DFT results

Q: What does HISS give for O vacancy in the vicinity of the a-InGaZn4O7/a-Al2O3 interface (3.0 Å into the amorphous Al2O3 from interface 1, at a site bonded to 3 Al, Fermi level at the VBM of amorphous InGaZn4O7, against O2 molecules) (remark: one site in one model; not checked against measurements)?
A: The formation energy (q = 0) is 7.24 eV.

Q: What does RPBE//rev-vdW-DF2 give for Mo(111) with adsorbed Mo(CO)5 (remark: the same calculation in rev-vdW-DF2 missed its lab check; some starts fell apart, so it may be short-lived)?
A: The formation energy ΔEf with respect to solid molybdenum and gaseous CH4, H2O and H2 is 7.98 eV.

Q: What does HISS give for amorphous indium gallium zinc oxide (In:Ga:Zn = 1:1:2 in atomic ratio) with interstitial oxygen (at a site where it rests at charge 0 as a peroxide ion, with O bonded to Ga at 2.13 Å, Zn at 2.16 Å, In at 2.22 Å, and O bonded to Ga at 1.91 Å, Zn at 2.10 Å, Zn at 2.11 Å, Fermi level at the conduction band minimum, against ½O2) (remark: a learned potential made the glass; not checked against measurements, and a related check on crystals missed; one site in one model)?
A: The defect formation energy, q = 0 is 1.24 eV.

Task: estimate the DFT (r2SCAN) result for an interstitial N2 molecule in amorphous InGaZnO4 (cooled at 270 K/ps) (mean over sites beside voids, Fermi level at the conduction band minimum, against N2 gas) (remark: a learned potential made the glass; not checked against measurements; without dispersion).
Answer: defect formation energy, q = 0 0.47 eV

Task: estimate the DD-PBE0 result for the N_O defect in a-In-Zn-O (In/Zn = 2/1) (at an O site originally bonded to In at 2.05 Å, In at 2.10 Å, In at 2.20 Å, In at 2.34 Å, Fermi level at the conduction band minimum, against ½N2 and ½O2) (remark: a learned potential made the glass; not checked against measurements, and a related check on crystals missed; a single hole may be bound too weakly; one site in one model).
Answer: defect formation energy, q = 0 5.17 eV

Q: What does rev-vdW-DF2 give for Al(C2H5)3Cl adsorbed on Al-terminated θ-CuAl2(001) (remark: this method missed its lab check)?
A: The formation energy ΔEf with respect to solid aluminum and gaseous CH4, HCl and H2 is 1.63 eV.

Q: What does rev-vdW-DF2 give for Ti(CH3CH(CH3)O)3 adsorbed on Si-terminated C54-TiSi2(111) (remark: this method missed its lab check)?
A: The formation energy ΔEf with respect to solid titanium and gaseous CH4, H2O and H2 is 1.27 eV.

Task: estimate the DFT (r2SCAN) result for O_i in a-In-Ga-O (In:Ga = 1:2) (at a site where it rests at charge 0 as a peroxide ion, with O bonded to Ga at 1.83 Å, In at 2.26 Å, and O bonded to In at 2.14 Å, In at 2.45 Å, Fermi level at the conduction band minimum, against ½O2) (remark: a learned potential made the glass; not checked against measurements, and a related check on crystals missed; one site in one model).
Answer: defect formation energy, q = 0 0.88 eV

Task: estimate the rev-vdW-DF2 result for Ti(CH3)Cp adsorbed on Si-terminated TiSi(210) (axes b < c < a) (remark: this method missed its lab check).
Answer: formation energy (reference species: Ti(s), CH4(g), H2(g)) 3.95 eV

Task: estimate the PBEsol on r²SCAN geometries result for a vacant Ta site in amorphous Ta2N (mean over sites) (remark: not checked against measurements; a learned potential made the glass; sites were chosen for an easy hop of the host's atom).
Answer: vacancy formation energy with μ_Ta = E_bulk(Ta) 2.33 eV

Task: estimate the DFT (r2SCAN) result for the C interstitial near the SiO2/4H-SiC(11-20) interface (0.9 Å into the amorphous SiO2 from interface 1, bonded to 1 C + 2 Si at charge +2, bonded to 1 C + 2 Si at charge -2, Fermi level at the VBM of 4H-SiC, against graphite) (remark: one site in one model; includes a wider rearrangement of the stack; not checked against measurements).
Answer: formation energy (q = 0) 4.17 eV

Q: What does RPBE//rev-vdW-DF2 give for CH3CHC adsorbed on Ru(10-15) (remark: the same calculation in rev-vdW-DF2 missed its lab check)?
A: The ΔE_form (ref. CH4(g) and H2(g)) is 2.91 eV.

Task: estimate the rev-vdW-DF2 result for COOH adsorbed on Ir(211) (remark: this method missed its lab check).
Answer: E_form (ref. H2O(g), CH4(g), H2(g)) 0.61 eV

Task: estimate the RPBE//rev-vdW-DF2 result for Al(CH3)Cl adsorbed on Rh(111) (remark: the same calculation in rev-vdW-DF2 missed its lab check; some starts fell apart, so it may be short-lived).
Answer: formation energy ΔEf with respect to solid aluminum and gaseous CH4, HCl and H2 -1.61 eV

Task: estimate the HISS result for interstitial H near the Si0.5Ge0.5/Si(001) heterointerface, Si0.5Ge0.5 coherent with the Si substrate (1.4 Å into the Si0.5Ge0.5 from interface 1, bonded to 1 Ge + 1 Si at charge +1, bonded to 1 Si at charge -1, Fermi level at the VBM of Si0.5Ge0.5, against H2 molecules) (remark: one site in one model; not checked against measurements).
Answer: formation energy (q = 0) 1.92 eV and formation energy (q = -1) 2.09 eV

Q: What does hybrid DFT (HSE06) give for amorphous indium gallium zinc oxide (In:Ga:Zn = 3:2:1 in atomic ratio) with interstitial chlorine (at a site where it rests at charge -1 as a chloride ion, with Cl bonded to In at 2.59 Å, In at 2.86 Å, Fermi level at the conduction band minimum, against ½Cl2) (remark: a learned potential made the glass; not checked against measurements; one site in one model; includes a lasting rearrangement of the glass)?
A: The defect formation energy, q = -1 is -0.07 eV.